When hexagonal Cs5NaSe3 (space group No. 189) is calculated with r2SCAN, the E_form is -1.2 eV/atom.
When InGaAsSb (space group R3m) is calculated with PBE+D3(BJ), the E_form is -0.1 eV/atom.
We ran LAK on monoclinic Ta5Pt3Si8 (space group No. 6) (remark: doubtful: it includes the strain energy of another functional's geometry) and found that its E_form is -0.3 eV/atom.
When orthorhombic NaCdHBr2 (space group No. 47) is calculated with PBEsol, the E_form is -0.8 eV/atom.
We ran PBE on trigonal HgSiN2 (space group No. 156) and found that its E_form is 0.3 eV/atom.
We ran PBE on tetragonal Cs2PbGeBr6 (space group No. 123) and found that its E_form is -1.3 eV/atom.
We ran PET-OMAD-S (machine-learned potential) on Ca2CdH6 (space group I4/mmm) and found that its E_form is -0.3 eV/atom.
We ran MACE-MPA-0 (machine-learned potential) on cubic Ti3LaB (space group No. 221) and found that its E_form is 0.1 eV/atom.
We ran PBEsol on Si2Ni (space group Fm-3m) and found that its E_form is -0.5 eV/atom. Experimentally, it has a formation enthalpy of -20.7 kcal/mol, or -0.299 eV/atom (CaF2 type).
We ran rSCAN on rhombohedral Sc4GaN5 (space group No. 166) (remark: doubtful: it includes the strain energy of another functional's geometry) and found that its E_form is -1.8 eV/atom.
When NaLiCr2O4 (space group P2) is calculated with PBE+U, the E_form is -2.3 eV/atom.
We ran r²SCAN+rVV10 on hexagonal WVS2Se2 (space group No. 187) (remark: doubtful: it includes the strain energy of another functional's geometry) and found that its E_form is -0.8 eV/atom.